Crystal & Symmetry & Method & Bulk modulus B [GPa] \\
\hline
cubic Sc$_{6}$Mg$_{2}$CO & Fm$\bar{3}$m & r2SCAN & 88 \\
monoclinic dicesium carbonate (Cs$_{2}$CO$_{3}$) & P2$_{1}$/c & r2SCAN & 22 \\
rhombohedral Ga$_{2}$(TeO$_{3}$)$_{3}$·3H$_{2}$O & R3c & r2SCAN & 50 \\
BaPtSn2Ge & I4mm & r2SCAN & 72 \\